DFT results

TASK on r²SCAN geometries gives heavily antimony-doped 3C-SiC (F-43m, doping concentration 1.8×10²¹ cm⁻³, 3.7% Si-site substitution) (periodic array of neutral dopants, at the undoped r2SCAN lattice, no spin-orbit coupling) (remark: not checked against measurements) a number of free electrons per dopant of 1.
TASK on r²SCAN geometries predicts that heavily phosphorus-doped 3C-SiC (F-43m, doping concentration 1.5×10²¹ cm⁻³, 3.12% C-site substitution) (periodic array of neutral dopants, at the undoped r2SCAN lattice, no spin-orbit coupling) (remark: not checked against measurements) has a number of free electrons per dopant of 1.